First-principles data

- HgZnS2 [Pmn21], Ni on Zn's site: r2SCAN with HSE06 band edges (remark: further charges may be stable) (+/0) charge transition level above the VBM 0.18 eV, (+/0) charge transition level below the CBM 1.31 eV
- InGeTe3 [P-31m], tellurium-site iodine: HSE (+/0) charge transition level above the VBM 1.04 eV, (+/0) charge transition level below the CBM 0.01 eV
- ordered Mg0.75Cd0.25Te [P-4m2], tellurium interstitial: HSE (remark: further charges may be stable) (2+/0) charge transition level above the VBM 0.38 eV, (2+/0) charge transition level below the CBM 2.40 eV
- BaAl2(P2O7)2 [P-1], oxygen-site fluorine, 2i Wyckoff site with reduced coordinates (0.23, 0.64, 0.98): HSE (+/-) charge transition level above the VBM 4.15 eV, (+/-) charge transition level below the CBM 3.33 eV
- monoclinic GaTe [C2/m], tellurium-site oxygen, 4i Wyckoff site with reduced coordinates (0.34, 0, 0.32): r2SCAN+rVV10 with HSE06 band edges (0/2-) charge transition level above the VBM 1.47 eV, (0/2-) charge transition level below the CBM 0.22 eV
- AgScP2Se6 [P-31c], selenium-site chlorine: r2SCAN+rVV10 with HSE06 band edges (+/0) charge transition level above the VBM 0.83 eV, (+/0) charge transition level below the CBM 1.55 eV, (0/-) charge transition level above the VBM 1.03 eV, (0/-) charge transition level below the CBM 1.35 eV
- Hf2N2Se [P6_3/mmc], hafnium-site terbium: r2SCAN with HSE06 band edges (remark: 4f levels left out) (0/-) charge transition level above the VBM 0.01 eV, (0/-) charge transition level below the CBM 1.46 eV
- YBO2Se [Cmc2_1], yttrium-site magnesium: DD-RSH-CAM (remark: further charges may be stable) (0/-) charge transition level above the VBM 1.03 eV, (0/-) charge transition level below the CBM 3.28 eV
- Be4Te3Se [P-4m2], N on Se's site: r2SCAN with HSE06 band edges (0/-) charge transition level above the VBM 0.10 eV, (0/-) charge transition level below the CBM 2.53 eV
- InGeSe [R-3m], selenium-site chlorine: DD-RSH-CAM (+/0) charge transition level above the VBM 0.93 eV, (+/0) charge transition level below the CBM 0.01 eV
- ZnGa2O4 [Imma], Li on Zn's site: r2SCAN with HSE06 band edges (remark: further charges may be stable) (0/-) charge transition level above the VBM 0.80 eV, (0/-) charge transition level below the CBM 2.57 eV
- Ga5As3Se3 [Pmm2], arsenic vacancy: DD-RSH-CAM (remark: further charges may be stable) (2-/3-) charge transition level above the VBM 1.68 eV, (2-/3-) charge transition level below the CBM 0.01 eV
- RbDyO2 [R-3m], dysprosium interstitial: HSE (remark: 4f levels left out) (3+/+) charge transition level above the VBM 3.69 eV, (3+/+) charge transition level below the CBM 1.39 eV
- SrLaSbTe [R3m], lanthanum-on-strontium antisite: r2SCAN+rVV10 with HSE06 band edges (+/0) charge transition level above the VBM 0.90 eV, (+/0) charge transition level below the CBM 0.01 eV
- ordered Hg0.75Cd0.25S [I-42m], sulfur-on-cadmium antisite: DD-RSH-CAM (remark: further charges may be stable) (4+/3+) charge transition level above the VBM 0.21 eV, (4+/3+) charge transition level below the CBM 0.78 eV, (3+/2+) charge transition level above the VBM 0.33 eV, (3+/2+) charge transition level below the CBM 0.66 eV, (2+/+) charge transition level above the VBM 0.35 eV, (2+/+) charge transition level below the CBM 0.65 eV
- Na8Ga2O7 [P2_1/c], gallium-site silicon, atomic position 4e: 0.41, 0.2, 0.23: DD-RSH-CAM (+/0) charge transition level above the VBM 6.23 eV, (+/0) charge transition level below the CBM 0.07 eV, (0/-) charge transition level above the VBM 6.31 eV, (0/-) charge transition level below the CBM 0.00 eV